Calculated properties

[Boltzmann equation in r2SCAN+U+rVV10] Li2Co3O6 [Cc] (remark: without scattering by spins): lowest directional κL at 300 K (r2SCAN+U, phonon BTE) = 3.25 W/mK, lattice thermal conductivity anisotropy κ_max/κ_min at 300 K (r2SCAN+U, BTE) = 5.65, r2SCAN+U+rVV10 mean lattice thermal conductivity κl at 300 K = 13.2 W/mK
[Boltzmann equation in r2SCAN+U] Mg4VO5 [C2/m], temperature: 300 (remark: without scattering by spins): lowest directional κL at 300 K (r2SCAN+U, phonon BTE) = 21.40 W/mK
[Boltzmann equation in r2SCAN+U+rVV10] VOCl [Pmmn] (remark: without scattering by spins): lowest directional κL at 300 K (r2SCAN+U, phonon BTE) = 1.58 W/mK, lattice thermal conductivity anisotropy ratio κ_max/κ_min at 300 K (dispersion-corrected r2SCAN+U) = 14.91, κl,avg (300 K, phonon BTE, r2SCAN+U) = 15.28 W/mK
[Boltzmann equation in r2SCAN+U+rVV10] CuMnCl3 [R-3] (remark: without scattering by spins): lowest directional κL at 300 K (r2SCAN+U, phonon BTE) = 0.82 W/mK, lattice thermal conductivity anisotropy κ_max/κ_min at 300 K (r2SCAN+U, BTE) = 2.80, r2SCAN+U+rVV10 mean lattice thermal conductivity κl at 300 K = 1.79 W/mK